{"formula": "CdAg2SiS4", "sg": "I-42m", "xc": "GGA-PBEsol", "me* [m0]": 0.17}
{"formula": "Al4PAsSb2", "sg": "P-4m2", "xc": "HISS+SOC", "calculated E_gap [eV]": 1.38}
{"formula": "Zn4YAl", "sg": "P6/mmm", "xc": "HISS", "density of states N(E) averaged over approximately EF ± 0.2 eV [states/eV per atom]": 0.237}
{"formula": "CdAg2Se4", "sg": "I41/a", "case": "4 GPa", "xc": "HSE", "remark": "doubtful: the cell's symmetry or starting geometry may have kept it from a lower structure", "average volume per atom [Å³/atom]": 21.6}